First-principles data

Task: estimate the r2SCAN result for a (001) slab of Mn₂P (space group Pnma).
Answer: E_surf 1.74 J m⁻²

Q: What does r2SCAN give for a (201̄) slab of Nb₂Ta₁₅Ti₂Bi₅O₅₄ (space group P1)?
A: The E_surf is 0.88 J m⁻².

Q: What does r2SCAN give for a (121) slab of SnSr₄Se₂S₃ (space group Imm2)?
A: The E_surf is 0.37 J m⁻².

Task: estimate the r2SCAN result for a (110) slab of B2 InNi (no spin).
Answer: E_surf 1.02 J m⁻²

Task: estimate the r2SCAN result for the (110) surface of Mn2FeGe (space group F-43m).
Answer: E_surf 1.49 J m⁻²

Task: estimate the r2SCAN result for a (110) slab of W₂NbRbO₉ (space group Cmm2) (another cut) (remark: may be polar).
Answer: E_surf 1.68 J m⁻²

Task: estimate the r2SCAN+rVV10 result for a (100) slab of Bi₄Rh (space group Ia3̄d).
Answer: E_surf 0.70 J m⁻²

Q: What does r2SCAN give for a (111) slab of Ga₂Mo (space group Fddd)?
A: The E_surf is 1.54 J m⁻².

Q: What does r2SCAN+rVV10 give for a (102) slab of OsRhSbTeS₂ (space group P2₁)?
A: The E_surf is 1.45 J m⁻².

Q: What does r2SCAN give for the (0001) surface of NiRu3 (space group P63/mmc) (no spin)?
A: The E_surf is 2.53 J m⁻².

Q: What does r2SCAN give for a (0001) slab of CuNi₃Ti (space group P3̄m1) (no spin)?
A: The E_surf is 1.64 J m⁻².

Q: What does LDA give for a (112̄2) slab of YSi₂ (space group P6/mmm)?
A: The E_surf is 0.85 J m⁻².

Q: What does r2SCAN+rVV10 give for a (113) slab of CO₄SF₂ (space group P4̄2₁m)?
A: The E_surf is 0.12 J m⁻².

Task: estimate the r2SCAN result for a (101̄4) slab of ordered Ba₀.₅Sr₀.₅O (space group R3̄m).
Answer: E_surf 0.48 J m⁻²

Task: estimate the r2SCAN result for a (0001) slab of YLu₃N₄ (space group P6₃/mmc).
Answer: E_surf 1.09 J m⁻²

Task: estimate the r2SCAN+rVV10 result for a (112̄0) slab of Ga₁₅CaSb₁₅Te (space group R3m).
Answer: E_surf 0.59 J m⁻²

Task: estimate the r2SCAN result for the (100) surface of Sc17Ti4Ta4C21 (space group P-1).
Answer: E_surf 2.06 J m⁻²

Task: estimate the r2SCAN result for a (011̄1) slab of Ag₁₂Pd₃Mg₂Ba₂ (space group R3̄m).
Answer: E_surf 0.90 J m⁻²

Task: estimate the r2SCAN+rVV10 result for a (001) slab of Sn₃PbO₈ (space group P2/m).
Answer: E_surf 1.54 J m⁻²

Task: estimate the r2SCAN+U+rVV10 result for the (001) surface of inverse spinel CuGa2O4 (space group Imma).
Answer: E_surf 1.44 J m⁻²

Q: What does r2SCAN give for the (101) surface of BaHf15O31 (space group P1)?
A: The E_surf is 1.20 J m⁻².

Task: estimate the r2SCAN+rVV10 result for a (101̄4) slab of HfCsTe₂ (space group R3̄m).
Answer: E_surf 0.33 J m⁻²

Task: estimate the r2SCAN result for the (10-10) surface of Ni2Ga2Ge (space group P-3m1) (no spin).
Answer: E_surf 1.13 J m⁻²

Q: What does r2SCAN give for the (4-3-11) surface of Ca13Bi3Se4I9 (space group R3)?
A: The E_surf is 0.33 J m⁻².

Task: estimate the r2SCAN result for the (10-13) surface of WMoTeSe3 (space group P3m1) (remark: may be polar).
Answer: E_surf 0.82 J m⁻²

Q: What does r2SCAN give for a (112̄1) slab of ordered Ge₀.₇₅Si₀.₂₅ (space group P3m1) (remark: may be polar)?
A: The E_surf is 1.28 J m⁻².

Task: estimate the r2SCAN+rVV10 result for the (0001) surface of W6MoSi14N28 (space group R3).
Answer: E_surf 0.21 J m⁻²

Q: What does r2SCAN give for a (0001) slab of Si₃AsH₆ (space group P3̄)?
A: The E_surf is 0.01 J m⁻².

Q: What does PBEsol give for the (0001) surface of CaMg3Pt2Ga2 (space group P3m1)?
A: The E_surf is 0.54 J m⁻².

Q: What does r2SCAN+rVV10 give for a (101) slab of InBiS₃ (space group P2₁/m)?
A: The E_surf is 0.39 J m⁻².

Q: What does r2SCAN give for the (100) surface of AlSb (space group P42/mnm)?
A: The E_surf is 0.45 J m⁻².

Task: estimate the r2SCAN+rVV10 result for a (111) slab of In₂IrLi (space group Fm3̄m).
Answer: E_surf 1.11 J m⁻²